DFT results

When W on Hf's site near the interface of monoclinic HfO2(001) on amorphous SiO2 (site 1.1 Å inside monoclinic HfO₂, counted from interface 2, coordinated to 7 O) is calculated with hybrid DFT (HSE06) (remark: one site in one model; this method missed its lab check; includes rebonding), the vertical charge-transition level from -1 to 0, measured from the m-HfO₂ valence-band maximum is 3.89 eV, the Franck-Condon shift in the final state of the -1 → 0 charge transition is 1.24 eV and the total mass-weighted displacement, 0/-1 is 5.4 amu^½ Å.